First-principles data

Task: estimate the PBE+D3(BJ) result for ordered CdSe₀.₅Te₀.₅ (R3m) (under biaxial strain of +3% in the (0001) plane).
Answer: strain energy 12.37 meV per atom and average in-plane stress (σxx + σyy)/2 (tensile > 0) 2.011 GPa

Task: estimate the PBEsol result for NaNbS2 (P63/mmc) (-3% biaxial strain in the (11-20) plane).
Answer: strain energy 17.87 meV per atom and average in-plane stress (σxx + σyy)/2 (tensile > 0) -5.569 GPa

Q: What does PET-OMAD-S (machine-learned potential) give for intermetallic RuIn₃ (P4₂/mnm) (-1.5% uniaxial deformation along [001])?
A: The strain energy is 1.232 meV per atom and the tension-positive uniaxial stress is -1.183 GPa.

Q: What does CHGNet 0.3.0 (machine-learned potential) give for scandium indium gallium nitride (ScIn₂GaN₄) (P3m1) (under biaxial strain of +1.2% in the (0001) plane)?
A: The strain energy is 1.856 meV per atom and the average in-plane stress (σxx + σyy)/2 (tensile > 0) is 1.678 GPa.

Task: estimate the rigid-ion Morse (force field) result for cubic BaZrO3 (Pm-3m) (+1.2% biaxial strain in the (110) plane).
Answer: strain energy 4.393 meV per atom and average in-plane stress (σxx + σyy)/2 (tensile > 0) 3.889 GPa

Q: What does revTPSS give for bismuth aluminum oxide (BiAlO₃) (R3m) (under biaxial strain of +2.4% in the (0001) plane)?
A: The strain energy is 14.03 meV per atom and the average in-plane stress (σxx + σyy)/2 (tensile > 0) is 8.340 GPa.

Q: What does PBEsol give for HfZrO4 (P21/m) (+1.6% biaxial strain in the (001) plane)?
A: The strain energy is 4.633 meV per atom and the average in-plane stress (σxx + σyy)/2 (tensile > 0) is 4.427 GPa.

Q: What does AM05 give for barium magnesium phosphide (BaMg₂P₂) (P3̄m1) (under biaxial strain of +1.2% in the (101̄0) plane)?
A: The strain energy is 2.423 meV per atom and the average in-plane stress (σxx + σyy)/2 (tensile > 0) is 1.316 GPa.